Formula	Case	Functional	Calculated band gap [eV]	observed
2H delafossite YCuO₂ (112̄0)	5.3 Å film	HSE06	3.10	bulk YCuO2 (phase not stated): optical gap = 3.5 eV